Within PET-OMat-S (machine-learned potential), monoclinic Ga₄Al₄N₇As (No. 8) is found to have a bulk modulus of 148 GPa.
Cd6S3SeTe2 (Pmm2) was studied in Stillinger-Weber (force field), where its bulk modulus equals 52 GPa.
Within WC, cubic ZrZn₃ (No. 221) is found to have a bulk modulus of 109 GPa.
Within MACE-MPA-0 (machine-learned potential), MgCo2O4 (Fd-3m) (started as I41/amd) is found to have a bulk modulus of 150 GPa.